{"formula": "hcp Ru(0001) / 7.2 N atoms per nm² / CsCl-type RuAl(110) junction", "case": "listed from the bottom up, matched at 15:8 surface cells, strained by up to 2%, close-packed rows parallel", "xc": "DFT (r2SCAN)", "remark": "an idealized interface; a lower structure may exist", "electrons lost per unit area by the N (Bader analysis, negative if gained) [e/nm²]": -9.8}
{"formula": "bcc W(110)/N/bcc W(110) junction with 3.5 N atoms per nm²", "case": "listed from the bottom up, close-packed rows parallel", "xc": "DFT (r2SCAN)", "remark": "an idealized interface", "electrons lost per unit area by the N (Bader analysis, negative if gained) [e/nm²]": -5.3}
{"formula": "interlayer of nitrogen (3.5 atoms/nm²) sandwiched between two (111) surfaces of L1_2-ordered Al₃Sc", "case": "listed from the bottom up, close-packed rows parallel, the two leads twinned", "xc": "DFT (r2SCAN)", "remark": "an idealized interface", "electrons lost per unit area by the N (Bader analysis, negative if gained) [e/nm²]": -9.0}
{"formula": "C11b MoSi₂(110)/N/C11b MoSi₂(110) junction with 2.8 N atoms/nm²", "case": "listed from the bottom up, close-packed rows parallel", "xc": "DFT (r2SCAN)", "remark": "an idealized interface", "electrons lost per unit area by the N (Bader analysis, negative if gained) [e/nm²]": -6.4}
{"formula": "hcp Ru(0001) on both sides of 12.3 N atoms per nm²", "case": "listed from the bottom up, close-packed rows parallel", "xc": "DFT (r2SCAN)", "remark": "an idealized interface", "electrons lost per unit area by the N (Bader analysis, negative if gained) [e/nm²]": -12.4}